Simulation summary

## amorphous In-Ga-Zn-O (In:Ga:Zn = 10:1:1), 6 Zn atoms, quenched structure 5, no defects
r2SCAN with semicore states results
remark: such values missed their lab check; a learned potential made the glass
⁶⁷Zn C_Q magnitude averaged over all sites: 20.8 MHz
mean zinc-67 quadrupolar coupling magnitude C_Q for the 3 atoms with 4 oxygen nearest neighbours: 21.9 MHz
mean zinc-67 quadrupolar coupling magnitude C_Q for the 3 atoms with 5 oxygen nearest neighbours: 19.6 MHz

## an As vacancy near the interface of Al2O3 on As-terminated In0.5Ga0.5As(001), 9.7 Å into the In0.5Ga0.5As from interface 1, the upper As-terminated (001) face of In0.5Ga0.5As against Al2O3, at a site bonded to 2 Ga + 2 In
TASK results
remark: one site in one model; not converged with the cell's size; the same calculation in HSE06 missed its lab check
Et − Ev (+1/-1), In0.5Ga0.5As: 0.63 eV

## amorphous Si3N4 with 4.3 × 10¹⁴ F/cm² and 4.3 × 10¹⁴ NH/cm², etch step (*N)2(*NH)SiF + HF(g) → (*N)(*NH)SiF2 + *NH (HF breaking the Si-N back bond (to *N)), cleavage of the 1.80 Å bond of the Si initially coordinated by F at 1.59 Å and N at 1.69, 1.80 and 1.84 Å, cell area 1.16 nm²
r2SCAN+rVV10 results
remark: a ligand bridges two atoms, which the equation doesn't show; its edge-sharing tetrahedra may be unusually reactive; one patch of a glass that a learned potential made; one site of one small amorphous model; the surface is metastable, as it has a lower form
bond length d_Si–F in the product for the bond formed in the reaction: 1.63 Å
bond length d_N–H in the product for the bond formed in the reaction: 1.02 Å

## SiH3Cl* → SiH2Cl* + H* on Ru/Si-terminated CsCl-type RuSi(110) with 7.2 Cl/nm² preadsorbed, surface cell area 0.97 nm²
r2SCAN+rVV10//rev-vdW-DF2 results
remark: the same calculation in rev-vdW-DF2 missed its lab check on clean surfaces' barriers; the layer rearranges into a higher form than its reference, and a lower one may exist; the surface itself rearranges
forward barrier Ea,fwd, referenced to the adsorbed reactant: 0.37 eV

## amorphous In-Ga-Zn oxide (In:Ga:Zn = 1:3:6), O atom (bonded to 3 In and 1 Zn; 3.78 Å from the defect) at an O vacancy holding one H (charge -1; as H on metal; the missing O was bonded to 1 Ga and 3 Zn; nearest metals Zn at 1.5 Å, Ga at 1.7 Å, Zn at 2.0 Å, Zn at 2.3 Å and Ga at 3.4 Å)
LAK on r2SCAN geometries results
remark: such values missed their lab check; a learned potential made the glass; metals trap two of the electrons, and in HSE06 such forms are almost never as stable as charge +1
¹⁷O NMR quadrupolar coupling parameter C_Q: 3.71 MHz

## step Rh(acac)3* → Rh(CH3C(O)CHC(CH2)O)(acac)2* + H* on the (211) face of rhodium precovered by 5.6 Al atoms per nm², 1.78 nm² cell, acac: acetylacetonate
RPBE//rev-vdW-DF2 results
remark: the reactant is unbound in this method, so this means little
forward barrier Ea,fwd, referenced to the adsorbed reactant: 0.51 eV

## alpha-quartz silicon dioxide, substitutional tin impurity at the silicon site adjacent to a substitutional gallium impurity at the silicon site (Sn_Si–Ga_Si), charge 0, spin 1/2, about C1 symmetry, nucleus: Si with 4 O at 1.60 to 1.62 Å, 3.79 Å from the atom with the most spin
HSE06 results
remark: the isotropic part lacks core polarization
A_iso(²⁹Si): 3.13 MHz
²⁹Si anisotropic HFCC A_aniso (A∥ = A_iso + 2A_aniso): -0.38 MHz

## a Ge dangling bond (backed by two Si and one Ge) near the interface of SiO2 on relaxed Si0.5Ge0.5(001), 0.5 Å into the Si0.5Ge0.5 from interface 2, total charge 0, reaction: Ge-H + HF → Ge-F + H2
HISS results
remark: one path at one site in one model; not checked against measurements
forward reaction barrier: 1.70 eV